Simulation summary

formula & system & method & remark & quadrupole coupling C_Q of ⁷¹Ga [MHz] \\
\hline
a-InGaZnO$_4$ & Ga atom (bonded to 4 O; 3.33 Å from the defect) at interstitial H (charge -1; as H on metal; nearest metals Zn at 1.6 Å, Ga at 1.7 Å, Zn at 3.0 Å, Zn at 3.2 Å and Ga at 3.3 Å) & HSE06 on r2SCAN geometries & such values missed their lab check; a learned potential made the glass; usually not the lowest form at this charge & 16.4 \\